Calculated properties

Task: estimate the r2SCAN+rVV10 result for an O adatom on Ag(111).
Answer: nearest-neighbor Ag distance at the saddle point of the minimum-barrier hop 2.08 Å, height above the topmost atom of the clean surface at the saddle point of the lowest-barrier hop 1.22 Å, q$_{Bader}$ at the saddle point of the easiest hop -0.94 e and magnitude of the adatom's Hirshfeld spin moment at the transition state of the lowest-barrier hop 0.00 μB